α-cristobalite SiO2(101) with 4.9 single silanols per nm², band of the Si-O stretch of O bonded to Mg and Si (the higher in wavenumber of 2 such; one mode per cell) at the reacting site before the step Mg-O-H* + HfCl4 → Mg-O-HfCl3* + HCl (earlier: MgCp2 binds at O-H and loses Cp as CpH, then H2O replaces the grafted group's Cp with OH, releasing CpH), 1.6 nm² cell / r2SCAN+rVV10 (remark: not checked against measurements; other bonds also changed, which the equation doesn't show) / infrared intensity (per cell, field normal to the surface): 240 km/mol
a free-standing (111) film of 10 cation layers cut from polar orthorhombic (Pca21) Hf0.5Zr0.5O2, polar axis c, Hf and Zr in alternate planes, with 1 × (F⁻ added on the positive face and O replaced by F on the negative face) per 45 Å² cell / one-shot HSE06 on r2SCAN+rVV10 orbitals and geometries (remark: not checked against measurements) / surface energy (mean of both faces, relative to the crystal and free HF and H2O at 0 K): 0.77 J/m2 / energy relative to the bulk monoclinic (P21/c) phase and free HF and H2O at 0 K: 175.2 meV per cation / energy of the crystal that it was cut from relative to the bulk monoclinic (P21/c) phase: 66.1 meV per cation / energy change from the bare film (per pair of charges put on the faces, taking up HF and giving off H2O, negative if favorable): -3.724 eV / change in ionisation energy from the bare film (from the bulk band edge, mean of both faces): 0.10 eV
reaction Hf(CH3)2Cp2* → Hf(CH3)Cp2* + CH3* on Hf/N-terminated HfN(100) / rev-vdW-DF2 (remark: this method missed its lab check) / energy of the transition state relative to the gas-phase reactant: -0.33 eV
ZnO(0001) (wurtzite), hydroxylated with 5.6 bridging OH/nm², etch step *Zn + *OH + HF(g) + NH3(g) → *Zn-F + H2O(g) + NH3(g) (HF turning OH into H2O, with NH3 as the proton's relay), cell area 1.08 nm² / RPBE//r2SCAN+rVV10 (remark: not checked against measurements; a better way to the gas may need less; the polar slab has an unscreened field) / desorption energy of both gaseous products: 1.05 eV
clean (001) surface of Si0.25Ge0.75, 2×1-reconstructed, band of the antisymmetric B-H stretch of BH2 bonded to Si (one mode per cell) at the reacting site after the step BH3(g) → BH2* + H* (at the two atoms of one dimer (bare Si and bare Si)), 2.5 nm² surface cell / r2SCAN+rVV10 (remark: the product may have lower forms) / harmonic wavenumber: 2650 cm-1 / anharmonic wavenumber (Morse estimate): 2550 cm-1 / harmonic wavenumber with D in place of H: 1982 cm-1
O3 adsorbate on the Rh(211) slab with a pre-existing adlayer of 1.7 Cp rings/nm², supercell area of 1.78 nm² / rev-vdW-DF2 (remark: an adsorbed state may be short-lived; it may split as it lands; the search may have missed a lower arrangement of the layer) / shortest bond from adsorbate O to surface Rh: 1.92 Å / longest O-O bond length within the adsorbate: 1.45 Å
non-crystalline In–Ga–Zn oxide with [In]:[Ga]:[Zn] = 1:4:1, In atom (bonded to 6 O; 2.81 Å from the defect) at interstitial H (charge +1; as a hydroxyl; nearest metals Ga at 2.4 Å, Zn at 2.5 Å, In at 2.6 Å, In at 2.8 Å and Zn at 3.4 Å) / DFT-r2SCAN (remark: such values missed their lab check, which had only other elements; a learned potential made the glass; the sign means little, as η is near 1) / quadrupole coupling C_Q of ¹¹⁵In: -160 MHz / field-gradient asymmetry η: 0.99
rock-salt MgO, Zr_Mg, charge +1, spin 1/2, about D4h symmetry, nucleus: O with 1 Zr at 2.10 Å and 5 Mg at 2.13 to 2.17 Å, 2.1 Å from the atom with the most spin, mean of 2 alike / PBEsol on HSE06 geometries / isotropic ¹⁷O hyperfine coupling a: 1.42 MHz / axial ¹⁷O hyperfine coupling b (A∥ = a + 2b): -0.63 MHz / quadrupole coupling eQVzz/h of ¹⁷O: 1.08 MHz / net spin on the atom (in its Voronoi cell): 0.003 electrons
4H-SiC in P63mc, Mg on Si's site next to Ti on Si's site, 4H polytype, charge 0, C1 symmetry / DFT-r2SCAN (remark: the ground state's spin is unsure) / mean distance from Mg to 4 C neighbours (for the defect's Mg): 2.101 Å / net spin moment: 2 μB
hydroxylated m-ZrO2(-111) at a bridging OH coverage of 4.5 nm⁻², C atom (bonded to 3 H and C; one of 3 alike) of intact adsorbed NEt3, adsorption density 0.75 nm⁻² / HSE06 ΔSCF on r2SCAN+rVV10 geometries (remark: its lab check passed, but had no case like this) / core-level C 1s binding energy (from the vacuum level of the adsorbate-free surface, calibrated to one measured line): 290.03 eV
bare hex-La2O3(0001), ordered monolayer of the alcohol C10H5F17O (R-OH → RO* + H*, R = 1H,1H,2H,2H-perfluorodecyl, H* on a surface anion) / rev-vdW-DF2 (remark: not checked against measurements; a small difference, which magnifies errors; at one density or more, includes a rearrangement of the surface) / reaction energy per added molecule (on going from 2.49 to 2.99 per nm², negative if favourable): -2.6 eV / reaction energy per added molecule (on going from 2.99 to 3.74 per nm², negative if favourable): -1.8 eV
adsorbate-free (0001) surface of the α polymorph of Al2O3, band of the Hf-Cl stretch of Cl bonded to Hf (mixed with the motion of the slab's own bonds; 2 modes per cell) at the reacting site before the step HfCl3* → HfCl2* + Cl* (earlier: HfCl4 dissociates at its bond to Cl), 1.4 nm² surface cell / rev-vdW-DF2 (remark: other bonds also changed, which the equation doesn't show) / mean length of the stretching bonds: 2.327 Å
AsH3 adsorbed on bare Pd(111), coverage 0.95 per nm², reacted: split into As (on Pd) and 3 × H (on Pd), 3 As-H bonds opened / r2SCAN+rVV10 (remark: this method missed its lab check; other products may be lower) / reactive adsorption energy from the gas (negative if exothermic): -4.42 eV
amorphous indium zinc oxide with an atomic In:Zn ratio of 5:1, O atom (bonded to 4 In at 2.14 to 2.22 Å) (the lower in coupling of 2 such), defect-free quenched configuration #3 / LAK on r2SCAN geometries (remark: such values missed their lab check; a learned potential made the glass) / quadrupole coupling C_Q of ¹⁷O: -1.81 MHz
initial complex formed between TaI5 and SiHCl in the gas phase en route to the insertion product Ta(SiHClI)I4, multiplicity: singlet / PBE0-D3(BJ)//ωB97X-D3(BJ) (remark: not checked against measurements) / enthalpy at 298 K relative to the separated reactants: -132.9 kJ/mol
amorphous indium zinc oxide with an atomic In:Zn ratio of 2:1, Zn atom (bonded to 5 O; 3.46 Å from the defect) at interstitial H (charge -1; as H on metal; nearest metals In at 1.9 Å, In at 2.0 Å, In at 2.2 Å, In at 3.0 Å and Zn at 3.3 Å) / DFT-r2SCAN (remark: not checked against measurements; a learned potential made the glass; usually not the lowest form at this charge; includes a lasting rearrangement of the glass; without the cell's charged background, about 0.2 eV higher per unit of positive charge; with the core hole its sign may differ) / initial-state Zn 1s binding-energy shift (relative to its element's mean in the defect-free film): -0.47 eV / initial-state Zn 1s binding-energy shift (relative to the same atom without the defect): 0.11 eV